DFT results

Formula & System & Method & Remark & Result \\
\hline
amorphous InGaZnO4 of low density (4.75 g/cm³) & O atom (bonded to 1 In and 2 Ga; 3.86 Å from the defect) at an O vacancy holding two H (charge +2; as one H on metal and a hydroxyl; the missing O was bonded to 2 In, 1 Ga and 1 Zn; nearest metals Ga at 1.9 Å, In at 2.2 Å, In at 2.6 Å, Zn at 2.6 Å and Zn at 3.5 Å) & r2SCAN & such values missed their lab check; a learned potential made the glass & electric quadrupole coupling constant C_Q of the O-17 nucleus 2.99 MHz; η$_{Q}$ 0.89 \\
a-SiO$_{2}$ surface, OH coverage 4.1 nm⁻² & etch step (*O)3Si(OH) + HCl(g) → (*O)2SiCl(OH) + *OH (HCl breaking the Si-O back bond), at one SiO₄ unit with initial-state Si–O distances of 1.60, 1.63, 1.64 and 1.64 Å, lateral cell area 1.45 nm² & r2SCAN+rVV10 & one patch of a glass that a learned potential made; one site of one small amorphous model; the surface is metastable, as it has a lower form & product-state length of the new Si-Cl bond 2.05 Å; product-state length of the new O-H bond 0.96 Å \\